DFT results

According to PBEsol, the (010) face of Co₅Fe [#65] (film thickness 15.8 Å) (remark: doubtful) has a degree of spin polarisation around EF of -65.21 %. According to EV93, RuTiSr₃O₇ [#107] (remark: doubtful) has a degree of spin polarisation around EF of -1.20 %. At the HSE06 level, the (001) face of GaCoGe [#129] (film thickness 10.9 Å) (remark: doubtful) shows a degree of spin polarisation around EF of 95.54 %. According to r²SCAN+rVV10, ruthenium incorporated on the vanadium sublattice (Ru_V) in L10 RhV (substitution level 1/16) has a degree of spin polarisation around EF of 3.15 %, a net μ_spin per cell of 1.399 μ_B and a largest local magnetic moment (spin contribution) of 0.968 μ_B.